PBEsol gives Pt4SiGe (space group Imma) (remark: without LO-TO splitting) a highest-frequency Γ mode without LO–TO splitting of 448 cm-1.
r2SCAN+rVV10 gives MoWTe4 (space group Pmm2) a density of 7.729 g/cc, a mean NN distance of 2.720 Å, an average nearest-neighbor distance around Mo (CN = 6) of 2.720 Å and an average nearest-neighbor distance around W (CN = 6) of 2.721 Å.
r2SCAN gives Hf3ZrCN3 (space group Immm) a formation energy from the elements of -1.75 eV/atom.
PBEsol gives Cs2MgPbS4 (space group I-42m) (remark: without LO-TO splitting) a highest-frequency Γ mode without LO–TO splitting of 325 cm-1.
r2SCAN predicts that Na2Ga2O2SSe (space group Pm) has a static dielectric constant of 6.9.
vdW-DF2 gives Mo6GaGe (space group Pm-3) a DOS within ~0.4 eV of E_F of 0.484 states/eV per atom.
GFN1-xTB (tight binding) predicts that Ge5C3 (space group I-42m) has a c13 of 85.35 GPa, a c33 of 196.1 GPa, a c44 of 86.81 GPa, a Poisson's ratio from the Hill-averaged bulk and shear moduli of 0.252, a calculated Vickers hardness (empirical relation) of 10.98 GPa and a longitudinal sound velocity v_l (polycrystalline) of 6.332 km s⁻¹.
rev-vdW-DF2 predicts that Ge3Pb6C (space group R3m) has a DOS within ~0.2 eV of E_F of 0.256 states/eV per atom.